First-principles data

m-Hf0.5Zr0.5O2 (111) slab in vacuum (P21/c, 8 cation layers), alternating Hf and Zr planes, in-plane lattice parameters relaxed, as-cut areas used, clean surfaces by r²SCAN+rVV10 (remark: not checked against measurements) → lower principal in-plane strain from the bulk's lattice (positive if tensile) -1.46 %, higher principal in-plane strain from the bulk's lattice (positive if tensile) 0.11 %, energy gained by relaxing the in-plane lattice 6.9 meV per cation
a free-standing (001) film of 4 cation layers cut from polar orthorhombic (Pca21) HfO2, polar axis c, in-plane lattice relaxed, with areas as cut, bare, faces named by its polarization as cut by r²SCAN+rVV10 (remark: not checked against measurements; the film left that phase as it relaxed, and what it became depends on the search) → lower principal in-plane strain from the bulk's lattice (positive if tensile) -7.93 %, higher principal in-plane strain from the bulk's lattice (positive if tensile) 5.22 %, energy gained by relaxing the in-plane lattice 195.0 meV per cation